Simulation summary

O₂ as a molecular interstitial in a low-density model of amorphous InGaZnO₄ at 4.75 g/cm³, site by a void, relaxed structure for q = 0: triplet O₂, zero metal coordination on each O by HSE06 (relaxed in HSE06) (remark: a learned potential made the glass; not checked against measurements, and a related check on crystals missed; one site in one model; includes a lasting rearrangement of the glass) -> transition level below conduction band (-1/-2) -0.22 eV